Calculated properties

Within SevenNet-l3i5 (machine-learned potential), CuAgAlFeS4 (space group I-4) (periodic 1/1 multilayer) (remark: not the ground state) is found to have a formation energy of -0.51 eV/atom.